Computed values

DFT-PBEsol predicts that O interstitial at the 53° asymmetric GB (12 -10 -2 3)/(-4 -6 10 13) in hcp Ru (site ranked 65 of 161 from the most stable by a learned potential, 0.77 solute atoms per nm²) (remark: not checked against measurements) has a segregation energy from its most stable site in bulk Ru (negative if bound) of -1.11 eV.